Simulation summary

Ca2Rh2SiGeN2 (P2_1/m, #11) by HSE06 => volume per atom 16.1 Å³ per atom
Hf3SiC (Cmcm, #63) by HSE06 => calculated band gap 0.00 eV
InAl5As6 (R3, #146), neutral In self-interstitial, supercell size: 24 atoms by PBEsol+D3 (remark: doubtful) => total spin magnetic moment of the cell 0.000 Bohr magnetons, highest spin moment of any atom 0.000 Bohr magnetons
LaInAl (Pnma), neutral Al vacancy, 24-atom cell, from the pure elements by r²SCAN+D3(BJ)+SOC (remark: doubtful: it includes the strain energy of another functional's geometry) => formation enthalpy 1.31 eV
Zr2Ru3In (P4/mmm, #123), neutral In antisite on the Ru site (next to 4 In, 6 Ru and 4 Zr), supercell size: 24 atoms by GGA-PBEsol => mean density of states in a window of roughly ±0.4 eV centred on E_F 0.352 states/eV per atom
Lu3Te2SeH3 (R32, #155) by SCAN+rVV10 => volume per atom 17.0 Å³ per atom
PtAu (Pmmn, #59) by HSE06 => calculated band gap 0.00 eV [observed: Au0.5Pt0.5 (alloy): band gap 0 eV (metallic, no gap)]
As2Se3 (P-3m1, #164), sheet, 2-layer by LDA => ionisation energy 5.34 eV
IrSn (P-3m1), Sb substituting for Ir, 1 in 18 by HSE06 => mean density of states in a window of roughly ±0.4 eV centred on E_F 0.313 states/eV per atom
Sc3Co2Pd(110) surface (P4/mmm, #123), t_film = 8.9 Å by HSE06 => mean density of states in a window of roughly ±0.2 eV centred on E_F 0.376 states/eV per atom, spin polarization near E_F 26.49 %, highest spin moment of any atom 1.703 Bohr magnetons
SrAu3(11-20) surface (R-3m, #166), t_film = 7.0 Å by HSE06 => calculated band gap 0.00 eV
Ta5Al (P2/m, #10) by GGA-PBEsol => volume per atom 17.3 Å³ per atom
Li3Al2GaO6 (C2/m, #12) by AK13 => harmonic average of the effective mass of holes over crystal directions 1.617 m0
V7Co6 (R-3m, #166) by GGA-PBEsol => C33 408.5 GPa, C44 104.0 GPa, Voigt-Reuss-Hill Poisson ratio ν_VRH 0.279, longitudinal sound speed in the polycrystalline material 7.292 km/s, transverse elastic wave velocity in the polycrystal 4.040 km/s, Θ_D (elastic) 593.4 K
CoCu8(101) surface (I4/mmm, #139), t_film = 9.7 Å by PBEsol+DMFT => largest long-lived d-shell local moment in the paramagnetic state 1.443 Bohr magnetons, largest instantaneous d-shell moment m_inst 1.728 Bohr magnetons, quasiparticle mass enhancement 2.706
TiAl7 (Fm-3m, #225), neutral interstitial O, in the aluminum-rich limit, using a cell of 32 atoms by r²SCAN => formation enthalpy -3.68 eV